- low-density a-InGaZnO<sub>4</sub> model with ρ = 4.75 g·cm⁻³, O atom (neighbours Zn at 1.86 Å (which has 3 O), Ga at 1.93 Å (4 O), Ga at 1.98 Å (5 O); 3.73 Å from the defect) at an O vacancy (charge +2; the missing O was bonded to 2 In and 1 Zn; nearest metals In at 2.5 Å, Zn at 2.6 Å, In at 2.7 Å, Ga at 3.3 Å and Ga at 3.6 Å), 1 eV broadening, energy scale calibrated to ZnO's measured peak: r²SCAN with half a core hole (remark: such values missed their lab check; a learned potential made the glass; the structure isn't a minimum in HSE06; includes a lasting rearrangement of the glass) onset of the O K-edge absorption (where the cross-section reaches 0.25 Mb) 531.90 eV, centroid of the O K-edge absorption (over 528 to 548 eV) 538.84 eV, peak energy of the O K-edge absorption (1st of 3 peaks) 535.2 eV, peak energy of the O K-edge absorption (2nd of 3 peaks) 540.8 eV, peak energy of the O K-edge absorption (3rd of 3 peaks) 543.1 eV
- a-InZnO (In:Zn = 2:1), O atom (neighbours Zn at 2.02 Å (which has 4 O), In at 2.20 Å (6 O), In at 2.20 Å (5 O), In at 2.34 Å (6 O)), defect-free, quenched sample 6, 1 eV broadening, energy scale calibrated to ZnO's measured peak: r²SCAN with half a core hole (remark: such values missed their lab check; a learned potential made the glass) onset of the O K-edge absorption (where the cross-section reaches 0.25 Mb) 531.10 eV, centroid of the O K-edge absorption (over 528 to 548 eV) 538.19 eV, peak energy of the O K-edge absorption (1st of 3 peaks) 533.8 eV, peak energy of the O K-edge absorption (2nd of 3 peaks) 536.6 eV, peak energy of the O K-edge absorption (3rd of 3 peaks) 538.8 eV
- a-GaZnO (Ga:Zn = 5:1), O atom (neighbours Ga at 1.82 Å (which has 4 O), Ga at 1.87 Å (4 O), Zn at 2.26 Å (5 O)), defect-free, quenched sample 4, rearranged to a lower form, 1 eV broadening, energy scale calibrated to ZnO's measured peak: r²SCAN with a full core hole (remark: such values missed their lab check; a learned potential made the glass) onset of the O K-edge absorption (where the cross-section reaches 0.25 Mb) 532.30 eV, centroid of the O K-edge absorption (over 528 to 548 eV) 538.40 eV, peak energy of the O K-edge absorption (1st of 3 peaks) 534.6 eV, peak energy of the O K-edge absorption (2nd of 3 peaks) 537.4 eV, peak energy of the O K-edge absorption (3rd of 3 peaks) 546.3 eV
- amorphous 10:1:1 indium-gallium-zinc oxide, O atom (neighbours Ga at 1.80 Å (which has 4 O), In at 2.07 Å (6 O), In at 2.10 Å (6 O)), defect-free, quenched sample 6, 1 eV broadening, energy scale calibrated to ZnO's measured peak: r²SCAN with a full core hole (remark: such values missed their lab check; a learned potential made the glass) onset of the O K-edge absorption (where the cross-section reaches 0.25 Mb) 532.48 eV, centroid of the O K-edge absorption (over 528 to 548 eV) 538.43 eV, peak energy of the O K-edge absorption (1st of 4 peaks) 534.4 eV, peak energy of the O K-edge absorption (2nd of 4 peaks) 536.2 eV, peak energy of the O K-edge absorption (3rd of 4 peaks) 540.5 eV, peak energy of the O K-edge absorption (4th of 4 peaks) 545.3 eV
- amorphous In-Zn oxide (In:Zn = 1:1), O atom (neighbours Zn at 1.98 Å (which has 4 O), Zn at 1.99 Å (4 O), Zn at 2.04 Å (4 O), In at 2.24 Å (5 O)), defect-free, quenched sample 7, 1 eV broadening, energy scale calibrated to ZnO's measured peak: r²SCAN with a full core hole (remark: such values missed their lab check; a learned potential made the glass) onset of the O K-edge absorption (where the cross-section reaches 0.25 Mb) 531.93 eV, centroid of the O K-edge absorption (over 528 to 548 eV) 538.45 eV, peak energy of the O K-edge absorption (1st of 3 peaks) 533.7 eV, peak energy of the O K-edge absorption (2nd of 3 peaks) 536.9 eV, peak energy of the O K-edge absorption (3rd of 3 peaks) 544.9 eV
- a-InGaO (In:Ga = 1:5), O atom (neighbours Ga at 1.82 Å (which has 4 O), Ga at 1.97 Å (5 O), In at 2.19 Å (5 O)), defect-free, quenched sample 4, 1 eV broadening, energy scale calibrated to ZnO's measured peak: LAK with a full core hole on r²SCAN geometries (remark: such values missed their lab check; a learned potential made the glass) onset of the O K-edge absorption (where the cross-section reaches 0.25 Mb) 531.94 eV, centroid of the O K-edge absorption (over 528 to 548 eV) 538.32 eV, peak energy of the O K-edge absorption (1st of 4 peaks) 533.1 eV, peak energy of the O K-edge absorption (2nd of 4 peaks) 535.3 eV, peak energy of the O K-edge absorption (3rd of 4 peaks) 539.7 eV, peak energy of the O K-edge absorption (4th of 4 peaks) 544.0 eV
- a-GaZnO (Ga:Zn = 1:1), O atom (neighbours Ga at 1.83 Å (which has 4 O), Ga at 1.94 Å (5 O), Ga at 2.00 Å (5 O)), defect-free, quenched sample 1, 1 eV broadening, energy scale calibrated to ZnO's measured peak: r²SCAN with half a core hole (remark: such values missed their lab check; a learned potential made the glass) onset of the O K-edge absorption (where the cross-section reaches 0.25 Mb) 532.70 eV, centroid of the O K-edge absorption (over 528 to 548 eV) 539.44 eV, peak energy of the O K-edge absorption (1st of 4 peaks) 534.6 eV, peak energy of the O K-edge absorption (2nd of 4 peaks) 537.5 eV, peak energy of the O K-edge absorption (3rd of 4 peaks) 541.3 eV, peak energy of the O K-edge absorption (4th of 4 peaks) 546.7 eV
- amorphous Ga-Zn oxide (Ga:Zn = 1:5), O atom (neighbours Ga at 1.92 Å (which has 4 O), Zn at 1.93 Å (4 O), Zn at 2.10 Å (4 O), Zn at 2.13 Å (4 O)), defect-free, quenched sample 5, 1 eV broadening, energy scale calibrated to ZnO's measured peak: LAK with a full core hole on r²SCAN geometries (remark: such values missed their lab check; a learned potential made the glass) onset of the O K-edge absorption (where the cross-section reaches 0.25 Mb) 532.09 eV, centroid of the O K-edge absorption (over 528 to 548 eV) 538.45 eV, peak energy of the O K-edge absorption (1st of 3 peaks) 533.7 eV, peak energy of the O K-edge absorption (2nd of 3 peaks) 535.6 eV, peak energy of the O K-edge absorption (3rd of 3 peaks) 541.9 eV